Simulation summary

With r2SCAN, we obtain for a Bi-for-Sr substitution (BiSr) (12-fold site) in Ruddlesden–Popper Sr3Ti2O7 (I4/mmm) (substitution level 1/6) a lattice constant a of 3.935 Å, a lattice constant c of 20.44 Å, a mean distance from the doped site to its 12 nearest neighbours of 2.793 Å and a change in volume per atom of 1.648 %.

Calculations on the (10-10) surface of hexagonal Ta2Mn3Si (P63/mmc) (8.3 Å thick layer) with HISS (remark: doubtful) yield a work function of 4.6 eV.

With HSE06, we obtain for the (100) surface of tetragonal Cs2AsF5 (I4mm) (6.6 Å thick layer) a calculated smallest direct gap of 6.067 eV.

With r2SCAN, we obtain for the (010) surface of orthorhombic Mg2CuNiGe2 (Ibam) (18.5 Å thick layer) a density of states within about 0.2 eV of the Fermi level of 0.484 states/eV per atom.

Calculations on a neutral Zr-on-Au antisite defect (ZrAu) in orthorhombic ZrAuInSn (Pmmm) (periodic cell with 32 atoms) with r2SCAN yield a mean outward shift of the defect site's first shell of neighbours of 0.013 Å and a largest shift of a host atom of 0.147 Å.

Calculations on tetragonal Co2PdAl3 (P4/mmm) with HSE06 yield a calculated band gap of 0.0 eV.

With HSE06, we obtain for SrSnO3 (Imma) a calculated widest gap near the Fermi level of 3.529 eV and a calculated gap between filled and empty levels of 3.529 eV. As measured, SrSnO3 (perovskite, Pnma) has an optical gap of 4.06 eV.

With PBEsol, we obtain for the (11-20) surface of hexagonal HfCuZn (P-6m2) (12.8 Å thick layer) a work function of 4.6 eV.

Calculations on Sb substituting for P (3-fold site) in Ca3Cu2Zn2P4 (P-3m1) (1 in 12) with TM (remark: doubtful: it includes the strain energy of another functional's geometry) yield a substitution energy of 1.0 eV.

With HSE06, we obtain for Sr substituting for Y in YScIn2N4 (P21/m) (1 in 4) a substitution energy of 4.4 eV.

With r2SCAN, we obtain for a neutral vanadium-site vacancy (v_V) (site 2 of 4) in orthorhombic ordered V3W0.5Mo0.5 (Amm2) (32-atom cell, μi = μi(pure element)) a formation energy of 3.3 eV.

With vdW-DF, we obtain for a Cs-for-K substitution (CsK) in triclinic KAuBr6 (P-1) (substitution level 1/4) a calculated widest gap near the Fermi level of 1.061 eV and a calculated gap between filled and empty levels of 1.061 eV.

Calculations on the (110) surface of tetragonal FeCo4Al3 (P4/mmm) (10.0 Å thick layer) with PBEsol yield a work function of 4.9 eV.

With vdW-DF3-opt2, we obtain for the (100) surface of tetragonal ordered CdSe0.5Te0.5 (P4/nmm) (4.2 Å thick layer) an ionization potential of 5.0 eV.

Calculations on the (101) surface of tetragonal Ti3MoCu2 (P4/mmm) (11.8 Å thick layer) with EAM (force field) yield a surface energy of 1.8 J/m².

Calculations on a K-for-Ba substitution (KBa) in cubic Ba2CePtO6 (Fm-3m) (substitution level 1/6) with MACE-MPA-0+D3(BJ) (machine-learned potential) yield a substitution energy of 3.3 eV.

Calculations on tetragonal Sr4CaCdAl14 (I-42m) with HSE06 yield a calculated band gap of 0.0 eV.

With DD-RSH-CAM, we obtain for rhombohedral MgZnPbMnO6 (R3) a largest spin moment on one atom of 3.299 μB.

With optPBE-vdW, we obtain for the (110) surface of tetragonal Rh8Sn (I4/mmm) (11.5 Å thick layer) a density of states within about 0.2 eV of the Fermi level of 1.571 states/eV per atom.

Calculations on monoclinic BiInTeS2 (Pm) with r2SCAN+D3(BJ) yield a volume of 27 Å³ per atom.

Calculations on the (11-20) surface of rhombohedral RuTlF6 (R-3m) (7.7 Å thick layer) with HISS yield a calculated band gap of 4.0 eV.

Calculations on monoclinic Pd6CuGa5 (P2/m) with PBEsol yield a formation energy of -0.6 eV per atom.

Calculations on the (11-20) surface of rhombohedral LuBiO3 (R3c) (8.8 Å thick layer) with r2SCAN+D4 yield a surface energy of 1.2 J/m².

With revTPSS, we obtain for the (110) surface of MgGeN2 (I-42d) (8.3 Å film) an electron affinity of 3.4 eV.